* GaSe(0001) (P-6m2)/MgSe(100) (Fm-3m): r²SCAN+rVV10 with HSE06 band edges valence band offset ΔEv (positive if lower in the substrate) 0.0139 eV, conduction band offset ΔEc (positive if lower in the substrate) -0.742 eV
* Ni(110) (Fm-3m) with a Cu(110) (Fm-3m) overlayer, fit 3: r²SCAN+rVV10 work of separation 4.86 J/m2, d_min (film–substrate) 2.48 angstrom, work function difference (film minus the substrate) 0.226 eV
* ordered In0.8Ga0.2N (P2_1): r²SCAN incompressibility 150 GPa
* Mn5FeCo2Ni4 (P4/mmm): r²SCAN largest atomic magnetic moment 3.69 Bohr magnetons, Js 2.25 T, unsigned degree of spin polarisation at EF 35 %, energetic preference for ferromagnetism over the lowest-lying alternative ordering 72 meV per magnetic atom